{"compound": "Ba2Rh4InSb3", "space_group": "P-4m2", "method": "DFT-r2SCAN", "n(In 5p) per atom summed over filled states": 2.0, "n(Sb 5s) per atom summed over filled states": 1.6, "centroid of the occupied Sb 5s PDOS (E_F = 0) [eV]": -9.88, "n(Sb 5p) per atom summed over filled states": 3.6, "centroid of the occupied Sb 5p PDOS (E_F = 0) [eV]": -3.45}
{"compound": "Rb4OBr2", "space_group": "I4/mmm, no. 139", "method": "r²SCAN+rVV10", "mean Bader charge on rubidium atoms [e]": 0.80, "mean Bader charge on oxygen atoms [e]": -1.51, "mean Bader charge on bromine atoms [e]": -0.85}